Simulation summary

harmonic transition-state theory on rev-vdW-DF2 run on reaction AlCl3* → AlCl2* + Cl* on Al-terminated RuAl(100) precovered with 1.9 dmbd per nm², 1.61 nm² cell, dmbd: 2,3-dimethylbutadiene (remark: this method missed its lab check on clean surfaces' barriers; the saddle has no imaginary mode on a rigid slab; the layer rearranges into a higher form than its reference, and a lower one may exist; may be too fast, as any rise to the separated fragments isn't counted) finished: log₁₀ of the forward rate constant kf (s⁻¹) at 200 °C = 1.7, log₁₀ of the forward rate constant kf (s⁻¹) at 300 °C = 3.6, log₁₀ of the forward rate constant kf (s⁻¹) at 400 °C = 5.0, decadic logarithm of the reactive sticking coefficient at 300 °C in the absence of blocking by the layer = 0.0
RPBE//rev-vdW-DF2 run on CO(ads) → C(ads) + O(ads) over Al-terminated Ni2Al3 (10-11) (remark: not checked against measurements) finished: ΔE of reaction with adsorbates at infinite separation = -2.36 eV
PW6B95-D3(BJ)//ωB97X-D3(BJ) run on gas-phase reaction Ru(tmm)(CO)2 + C6H5OH → RuH(OC6H5)(tmm)(CO)2, second reactant: a molecular model of a phenolic hydroxyl; surface modeled: an oxidised carbon mask, or a resist; tmm: trimethylenemethane (remark: not checked against measurements; a species has a lower, rearranged form; a species is a high-lying triplet, not what would really form) finished: reaction enthalpy ΔHr (298 K) = 139.5 kJ/mol
r2SCAN run on zinc-blende AlAs (space group F-43m), C on As's site next to Si on Al's site, charge 0, C3v symmetry, local vibrational mode: the 4th highest of 5 found about its light atoms, 2-fold degenerate, in a phonon gap (remark: its lab check passed, but had no case like this; further local modes may be missing) finished: mode frequency (harmonic) = 261 1/cm, harmonic wavenumber for ²⁸Si → ³⁰Si isotopic substitution at the Si atom of the defect = 261 1/cm, harmonic LVM frequency (defect carbon as ¹³C instead of ¹²C) = 260 1/cm
ωB97X-D3(BJ) run on gaseous Pt(CH2CHCH2)(N(CH3)2) finished: dipole moment = 0.74 D
r²SCAN+rVV10 run on β-Si3N4(0001) surface with 6.0 NH2 and 6.0 NH groups per nm², etch step (*N)2(*NH)Si(NH2) + HBr(g) → (*N)2(*NH)SiBr + NH3(g) (HBr replacing NH2), surface unit cell of 1.50 nm² (remark: this method missed its lab check on barriers; a higher saddle may lie on the way; the saddle covers only a later part of the step) finished: activation energy from the adsorbed state = 1.90 eV
r2SCAN run on NbN (space group Fm-3m, No. 225), strained along the (111) plane normal, no lateral cell relaxation (remark: in r2SCAN the structure is unstable, or nearly so, even before it's strained) finished: true stress at 54% tensile strain = 85.3 GPa, true stress at 57% tensile strain = 84.5 GPa, true stress at 60% tensile strain = 83.2 GPa
r²SCAN+rVV10 run on α-cristobalite SiO2(101) with 4.9 single silanols per nm², band of the O-H stretch of hydrogen-bonded OH bonded to Si (one mode per cell) at the reacting site before the step O-HfCl3* + glycol → O-HfCl2(OCH2CH2OH)* + HCl (earlier: HfCl4 binds at O-H and loses Cl as HCl), 1.6 nm² cell (remark: such values missed their lab check in r2SCAN+rVV10; rough for a hydrogen-bonded group) finished: Morse-corrected vibrational frequency = 3417 1/cm
HSE06 band edges on the r²SCAN+rVV10 line-up run on short-circuited Pt(111)/Hf0.5Zr0.5O2(111)/Pt(111) capacitor with the film in the ferroelectric Pca2_1 phase, 6 cation planes thick, ordered alloy, fcc Pt strained to fit the film, abrupt single-domain model, polarization counted from cubic fluorite, with W in place of all the outermost cations and 1 O added for each outermost cation at its top interface, polarized toward the top interface (remark: this method missed its lab check; an electrode reconstructed; the film became distorted at an interface) finished: electron Schottky barrier height with polarization pointing away from the interface = 2.74 eV, electron barrier height for polarization directed toward the interface = 2.24 eV, hole barrier height for polarization directed away from the interface = 3.08 eV, Φp (P pointing toward the interface) = 3.58 eV
r2SCAN run on NbAl3 (space group I4/mmm, No. 139), D0_22, constant P = 4 GPa, tension ∥ [001], other stress components relaxed, stress and strain relative to the hydrostatically compressed cell (remark: not checked against measurements; approximate; only a few wavevectors were tested) finished: ideal strength (true stress, limited by phonon instability) = 33.5 GPa, engineering strain at which the crystal first becomes unstable in tension = 17.1 %
RPBE at r²SCAN's lattice run on BN (space group F-43m), interstitial B, charge 0, C2v symmetry, local vibrational mode: the highest of 3, mainly a stretch of N-B finished: mode frequency (harmonic) = 1765 1/cm
r²SCAN ΔSCF run on amorphous ternary oxide containing indium and gallium in a mole ratio of 1 to 5, Ga atom (neighbours O at 1.85, 1.86, 1.90 and 2.21 Å; H at 1.67 Å; nearest metal Ga at 2.94 Å; 1.67 Å from the defect) at an O vacancy holding two H (charge 0; as two H on metals; the missing O was bonded to 3 Ga; nearest metals Ga at 1.9 Å, Ga at 1.9 Å, Ga at 2.1 Å, Ga at 3.1 Å and Ga at 3.6 Å) (remark: not checked against measurements; a learned potential made the glass) finished: Ga 2p core-level binding energy shift relative to the Ga average in the defect-free film = -0.20 eV
LDA on r²SCAN+rVV10 geometries run on a shorted capacitor of polar (Pca21) HfO2 (111) between Ru(0001) electrodes, 6 cation planes thick, hcp Ru strained to fit the film, abrupt single-domain model, polarization counted from cubic fluorite, with 1/2 O removed for each outermost cation at its top interface, polarized away from the top interface (remark: not checked against measurements; includes any change in the interface's reconstruction) finished: reduction energy of the stoichiometric interface (relative to O2 at 0 K, uncorrected) = 4.14 eV per O removed
r²SCAN+rVV10 run on Si(110), with one H on each top Si atom, etch step (*Si)(*SiH)Si(OH)2 + H2O(g) → (*Si)Si(OH)3 + *SiH2 (H2O breaking the Si-Si chain bond; once the site has reacted with 1 H2O), 1.25 nm² cell finished: r(Si–O) (newly formed bond, product) = 1.64 angstrom, r(Si–H) (newly formed bond, product) = 1.48 angstrom
RPBE//rev-vdW-DF2 run on the reaction Hf(NH3)Cp2Cl2* → HfCp2Cl2* + NH3* on Hf/N-terminated HfN(100) (remark: only an estimate, as no saddle converged; the top lies below the separated reactants or products) finished: Ea from the adsorbed reactant = -0.31 eV
r2SCAN run on monoclinic ZrO2, (Si_Zr + v_Zr) complex, charge -4, C1 symmetry, local vibrational mode: the 2nd highest of 3, mainly a stretch of O-Si (remark: its lab check passed, but had no case like this) finished: ²⁸Si→³⁰Si isotope shift of the harmonic frequency for the defect's Si atom = -6.7 1/cm, harmonic isotopic shift on replacing ¹⁶O with ¹⁸O at a site 1.58 Å from the defect's Si = -34.1 1/cm
r²SCAN+rVV10 run on a-GeS2, one CO2 molecule, at the minimum-energy site of one simulation cell, centre 3.14 Å from the closest atom of the guest-free glass, closest contact O···S = 3.13 Å (remark: not checked against measurements; a learned potential made the glass) finished: solution energy (relative to the free gas, negative if bound) = -0.45 eV, solution-energy zero-point correction ΔE_ZPE = 0.02 eV
LAK ΔSCF on r²SCAN geometries run on amorphous HfO2 sandwiched between TiN(001) electrodes, N atom (bonded to 6 Ti at 2.06 to 2.13 Å; 3.5 Å from the defect's centre; 2.1 Å into the electrode from the electrode's outer plane) at interstitial H (3.2 Å into the electrode from the electrode's outer plane) in a stack (remark: atoms' shifts narrowly missed their lab check; one small model of the interface; the stack has a lower, rebuilt form) finished: EB(N 1s, with defect) − EB(N 1s, same atom without defect) = -0.07 eV
HSE06 on r²SCAN geometries run on amorphous In-Ga-Zn oxide (In:Ga:Zn = 1:4:1), In atom (bonded to 6 O; 3.90 Å from the defect) at interstitial H (charge -1; as H on metal; nearest metals Ga at 1.6 Å, Zn at 1.8 Å, Ga at 2.8 Å, Ga at 2.9 Å and Ga at 3.0 Å) (remark: such values missed their lab check, which had only other elements; a learned potential made the glass; usually not the lowest form at this charge) finished: QCC C_Q for In-115 = 67 MHz
r²SCAN ΔSCF on r²SCAN+rVV10 geometries run on pristine W(110), F atom (bonded to W; F-W 1.84 Å; one of 2 alike) of intact adsorbed WF6, 0.88 nm⁻² coverage (remark: not checked against measurements; at best metastable, as a reacted form is lower) finished: F 1s BE shift (after adding the work function of the surface without adsorbates, reference: F attached to W in WF6 vapor) = -3.77 eV, F 1s BE shift, initial-state part (adsorbate-free surface WF added, reference: F bonded to W in gas-phase WF6) = -0.91 eV, F 1s BE shift due to final-state effects, referenced to F bound to W in WF6 vapor (WF of the adsorbate-free surface added to the BE) = -2.86 eV
PBEsol on r²SCAN+rVV10 geometries run on substrate-free film of 7 cation planes cut parallel to (100) from a halite-type MgO crystal (Fm-3m), 3×3 cell, bare, 1 Zn_Mg per 79 Å² cell, dopants in the second cation layer (remark: not checked against measurements) finished: solution energy (taking up wurtzite ZnO and giving off rock-salt MgO) = 0.146 eV per Zn, doping-induced shift of the dopant-side vacuum level relative to the far-side vacuum level = 0.01 eV
ωB97X-D3(BJ) run on gaseous Cu(nacnac)(CNMe)⁺, doublet, cation of: (N,N'-dimethyl-2,4-pentanediiminato)(methyl isocyanide)copper finished: copper–nitrogen distance (centre to ligand) = 2.009 angstrom, copper–carbon distance (centre to ligand) = 1.887 angstrom, bond angle ∠(C–Cu–N) = 132 degrees, N–Cu–N valence angle = 97 degrees
r²SCAN with semicore states run on amorphous InGaZnO_x (In/Ga/Zn molar ratio 2/1/2), In atom (bonded to 5 O at 2.07 to 2.23 Å) (the lower in coupling of 2 such), pristine structure from quench run 5 (remark: such values missed their lab check, which had only other elements; a learned potential made the glass) finished: QCC C_Q for In-115 = -216 MHz
PBEsol run on one Pd atom on the otherwise adsorbate-free, distorted (100) surface of cubic TaN, not reacted with the substrate (remark: the same calculation in r2SCAN+rVV10 missed its lab check; a soft, vacancy-free slab, unlike the real crystal) finished: E_bind vs. free atom (> 0 if bound) = 3.35 eV